Calculated properties

Crystal & Symmetry & Method & Remark & Result \\
\hline
francium thallium ytterbium fluoride (Fr2TlYbF6) & Fm-3m, #225 & r2SCAN shifted to the HSE06 gap & - & refractive index extrapolated to infinite wavelength 1.54; high-frequency dielectric constant 2.37; real part of the complex refractive index at 589 nm 1.55; Abbe value 78; direct absorption onset at α = 1 μm⁻¹ 4.77 eV; calculated excess of the optical onset over the energy gap 0.05 eV \\
KLi2YCl6 & R3 & r2SCAN+rVV10 & - & energy separation between the two highest valence bands 0.00 eV \\
sodium yttrium scandium selenide (Na3YSc2Se6) & C2/m, #12 & r2SCAN & - & ΔH_f -1.89 eV per atom \\
manganese vanadium sulfide (MnVS4) & P2/m, #10 & r2SCAN+rVV10 & - & Mn-3d N(E_F) per eV per Mn atom 0.065; V-3d N(E_F) per eV per V atom 0.77; S-3p N(E_F) per eV per S atom 0.15 \\
cadmium plutonium oxide (CdPuO4) & Cmmm, #65 & r2SCAN+U & - & energy above hull (E_hull) 65 meV/atom; ρ 8.33 g/cm^3 \\
strontium samarium indium bromide (SrSmInBr6) & P-31c, #163 & r2SCAN+rVV10 shifted to the HSE06 gap & 4f levels left out & direct absorption onset at α = 1 μm⁻¹ 3.94 eV; calculated excess of the optical onset over the energy gap 0.26 eV; direct absorption onset at α = 10 μm⁻¹ 4.14 eV; direct contribution to the absorption coefficient at 589 nm 0.00 per μm; ideal PCE at 0.5 μm absorber thickness (direct transitions only) 0.1 % \\
CH2N4O & P41212 & HSE06 & - & calculated VBM–CBM gap 5.94 eV \\
lithium thallium vanadium fluoride (LiTl2V3F12) & R-3m, #166 & r2SCAN+U & - & occupation n_2p per F atom 5.6; occupied F 2p band center relative to the valence band maximum -5.15 eV \\